{"formula": "Ca3MgO4", "sg": "Pmmm", "case": "(102) surface plane, top layer Ca3MgO4, then Ca3MgO4, from the bulk band edges", "xc": "HSE06", "electron affinity [eV]": -0.52}
{"formula": "CaGa2Se4 (calcium selenogallate)", "sg": "I422", "case": "Ni incorporated on the Ga sublattice (Ni_Ga)", "xc": "r2SCAN+rVV10 with HSE06 band edges", "PL band width W(300 K) for electron capture by the 0 state [eV]": 0.39}
{"formula": "Sb2AsSe", "sg": "Cm", "case": "(201) surface plane, top layer Sb, then Sb and As and, on the other side, top layer Se, then As", "xc": "r2SCAN+rVV10", "mean E_surf [J/m2]": 0.24, "isotropic part of the mean tensile surface stress [N/m]": -0.1}
{"formula": "EuAuIn4", "sg": "Cmcm", "case": "(001) surface, ending in In over EuAuIn", "xc": "r2SCAN", "electron work function [eV]": 3.90}